VAu₄O₄ [I4̄2m, no. 121], under uniaxial strain of +3% in the [001] direction | GGA-PBE | D(E) averaged from about 0.2 eV below to about 0.2 eV above E_F: 0.351 states/eV per atom